BaCuO$_{4}$Sn (I4mm) by revPBE → formation energy -1.29 eV/atom
Ni (Fm-3m) by r2SCAN → net magnetic moment 0.72 μB/atom; vs experiment: saturation moment per atom = 0.61 μB (fcc)